Task: estimate the r2SCAN meta-GGA result for the (110) surface of Ba2LuWO6 in Fm-3m (11.7 Å film).
Answer: average nearest-neighbor distance 2.125 Å, slab thickness d between the centres of the outermost atoms 11.19 Å and closest atom–atom distance 1.795 Å

Task: estimate the HSE06+D3 result for a 2D slab of monoclinic Ga6In2Se7S in Cm, No. 8 (1 layer).
Answer: average nearest-neighbor distance 2.462 Å, distance between the outermost atomic planes 5.311 Å, unit-cell parameter a 3.798 Å and length of lattice vector b 13.21 Å

Q: What does r2SCAN meta-GGA give for the (101) surface plane of tetragonal Au3Y2Ca in P4/mmm, No. 123 (10.1 Å film)?
A: The average nearest-neighbor distance is 2.977 Å, the slab thickness d between the centres of the outermost atoms is 8.758 Å and the closest atom–atom distance is 2.901 Å.

Task: estimate the r2SCAN meta-GGA result for the (100) surface plane of layered perovskite VSr2O4 (5.7 Å film).
Answer: average nearest-neighbor distance 2.099 Å, slab thickness d between the centres of the outermost atoms 4.002 Å and closest atom–atom distance 1.848 Å

Q: What does r2SCAN meta-GGA give for the (001) surface plane of tetragonal Pd8Ti in I4/mmm, No. 139 (3.9 Å film)?
A: The average nearest-neighbor distance is 2.571 Å, the slab thickness d between the centres of the outermost atoms is 2.142 Å and the closest atom–atom distance is 2.506 Å.

Task: estimate the DFT (PBEsol) result for a (010)-oriented film of silicon(IV) sulfide (about 12 Å thick, with Te for the outermost S).
Answer: average nearest-neighbor distance 2.146 Å, distance between the outermost atomic planes 11.76 Å and substituent–host nearest-neighbor distance in the film 2.296 Å

Q: What does HSE06 hybrid DFT give for the (11-20) surface plane of rhombohedral BiInTe2 in R3m, No. 160 (6.6 Å film)?
A: The average nearest-neighbor distance is 2.947 Å, the slab thickness d between the centres of the outermost atoms is 4.579 Å and the closest atom–atom distance is 2.841 Å.

Task: estimate the r2SCAN meta-GGA result for the (110) surface plane of tetragonal Zn4Ag3Co in P4/mmm, No. 123 (8.0 Å film).
Answer: average nearest-neighbor distance 2.624 Å, slab thickness d between the centres of the outermost atoms 6.293 Å and closest atom–atom distance 2.432 Å

Q: What does DFT (PBEsol) give for the (110) surface plane of monoclinic PdPt4Fe5 in P2/m, No. 10 (6.9 Å film)?
A: The average nearest-neighbor distance is 2.545 Å, the slab thickness d between the centres of the outermost atoms is 6.226 Å and the closest atom–atom distance is 2.487 Å.

Q: What does HSE06 hybrid DFT give for the (010) surface of ScSeS in P-1 (9.6 Å film)?
A: The average nearest-neighbor distance is 2.455 Å, the slab thickness d between the centres of the outermost atoms is 7.524 Å and the closest atom–atom distance is 2.377 Å.

Task: estimate the DFT (PBEsol) result for the (101) surface of Ba3Cu2O6 in I4/mmm (7.7 Å film).
Answer: average nearest-neighbor distance 2.108 Å, slab thickness d between the centres of the outermost atoms 7.022 Å and closest atom–atom distance 1.826 Å

Q: What does r2SCAN meta-GGA give for the (110) surface plane of tetragonal Au2SrGe2 in P4/nmm, No. 129 (4.4 Å film)?
A: The average nearest-neighbor distance is 2.606 Å, the slab thickness d between the centres of the outermost atoms is 2.756 Å and the closest atom–atom distance is 2.418 Å.

Task: estimate the r2SCAN meta-GGA result for the (10-10) surface plane of hexagonal Zn2Sc in P6_3/mmc, No. 194 (13.5 Å film).
Answer: average nearest-neighbor distance 2.703 Å, slab thickness d between the centres of the outermost atoms 12.34 Å and closest atom–atom distance 2.525 Å

Q: What does r2SCAN meta-GGA give for the (100) surface of YScCr2O8 in I-4m2 (3.5 Å film)?
A: The average nearest-neighbor distance is 1.769 Å, the slab thickness d between the centres of the outermost atoms is 2.563 Å and the closest atom–atom distance is 1.647 Å.

Q: What does HSE06 hybrid DFT give for the (10-10) surface plane of rhombohedral GaScN2 in R-3m, No. 166 (3.6 Å film)?
A: The average nearest-neighbor distance is 1.959 Å, the slab thickness d between the centres of the outermost atoms is 2.553 Å and the closest atom–atom distance is 1.912 Å.

Task: estimate the r2SCAN meta-GGA result for the (110) surface plane of tetragonal Nb5Se4 in I4/m, No. 87 (13.9 Å film).
Answer: average nearest-neighbor distance 2.659 Å, slab thickness d between the centres of the outermost atoms 11.84 Å and closest atom–atom distance 2.604 Å

Task: estimate the DFT (PBEsol) result for the (100) surface plane of rutile iridium(IV) oxide (9.0 Å film).
Answer: average nearest-neighbor distance 1.946 Å, slab thickness d between the centres of the outermost atoms 8.671 Å and closest atom–atom distance 1.934 Å

Task: estimate the HSE06 hybrid DFT result for the (100) surface plane of orthorhombic Al4GaP2As3 in Imm2, No. 44 (5.9 Å film).
Answer: average nearest-neighbor distance 2.384 Å, slab thickness d between the centres of the outermost atoms 4.447 Å and closest atom–atom distance 2.333 Å

Task: estimate the DFT (PBEsol) result for the (110) surface plane of cubic GaNiFeMn in F-43m, No. 216 (4.0 Å film).
Answer: average nearest-neighbor distance 2.441 Å, slab thickness d between the centres of the outermost atoms 2.756 Å and closest atom–atom distance 2.415 Å

Q: What does r2SCAN meta-GGA give for the (100) surface plane of tetragonal Sn2Au2Sr in P4/nmm, No. 129 (9.3 Å film)?
A: The average nearest-neighbor distance is 2.861 Å, the slab thickness d between the centres of the outermost atoms is 7.988 Å and the closest atom–atom distance is 2.718 Å.

Q: What does r2SCAN meta-GGA give for the (111) surface of YbPt3 in Pm-3m (7.0 Å film) (remark: doubtful)?
A: The average nearest-neighbor distance is 2.827 Å and the closest atom–atom distance is 2.807 Å.

Task: estimate the r2SCAN meta-GGA result for the (110) surface plane of tetragonal Ir4ScY3 in P4/mmm, No. 123 (4.6 Å film).
Answer: average nearest-neighbor distance 2.744 Å, slab thickness d between the centres of the outermost atoms 2.617 Å and closest atom–atom distance 2.614 Å

Q: What does r2SCAN+D3(BJ) give for a 2D slab of monoclinic YClBr2 in C2/m, No. 12 (2 layers)?
A: The average nearest-neighbor distance is 2.720 Å, the distance between the outermost atomic planes is 9.559 Å and the average spacing between neighboring layers is 6.365 Å.

Q: What does r2SCAN meta-GGA give for the (100) surface plane of tetragonal LaBa3O4 in I4/mmm, No. 139 (5.4 Å film)?
A: The average nearest-neighbor distance is 2.419 Å, the slab thickness d between the centres of the outermost atoms is 3.144 Å and the closest atom–atom distance is 2.200 Å.